Simulation summary

cleavage of CH3CH(CH3)N* into CH3C(CH3)N* and H* on Al/Cu-terminated η2-CuAl(001) (setting with b shortest and a longest) | r2SCAN+rVV10//rev-vdW-DF2 (remark: not checked against measurements) | ΔE_rxn (species adsorbed separately) -0.03 eV